Computed values

formula	space group	case	functional	remark	result
Nb10CoIr	C2/m	-	DFT (r2SCAN)	doubtful: the cell and its end members may not have kept one structure	mixing enthalpy with respect to Cmmm Nb5Ir and Cmmm Nb5Co -1.461 meV/atom
PtIrNi2Si2	P3m1	-	AM05	doubtful: it relaxed to a cell whose proportions differ from the given one's by over 8%	cell volume per atom 12.7 Å^3/atom
Mg3Sc3Zn2Al	P-62m	in the unit cell of Mg3Y3Zn2Al	HSEsol	-	computed band-gap energy 0.00 eV
C5P4	R3c	at 1.5 GPa	r2SCAN+D3(BJ)	-	volumetric change -13.74 %
Pt4AgTi3Cu2	Pmmm	-	DFT (r2SCAN)	-	average bond length from Ti to its 12 closest atoms 2.793 Å
B20 PtAl	-	uniaxial strain ε = +3.6% along [111]	hybrid DFT (HSE06)	-	lowest zone-centre optic mode frequency (negative when imaginary) 89.95 cm^-1
Hf5S3Se5Te2	P3m1	-	vdW-DF-C09	-	DOS within ~0.4 eV of E_F 0.202 states/eV per atom
Al2TeSe	C2	-	DFT (r2SCAN)	-	DOS within ~0.4 eV of E_F 0.372 states/eV per atom; highest zone-center phonon frequency of the computed cell 297.1 cm^-1; mixing enthalpy with respect to Fm-3m AlTe and Fm-3m AlSe 16.90 meV/atom
FeIn3	P42/mnm	-	PET-OMat-S (machine-learned potential)	-	lowest zone-centre optic mode frequency (negative when imaginary) 43.73 cm^-1
RbNa2Sc3Te6	Cm	-	PET-OMAD-S (machine-learned potential)	-	cell volume per atom 30.2 Å^3/atom
AgGaSTe	I212121	-	PET-MAD-S 1.6 (machine-learned potential)	-	ΔH_f -0.47 eV atom⁻¹
RbTlS	P3m1	-	DFT (r2SCAN)	-	cell volume per atom 34.5 Å^3/atom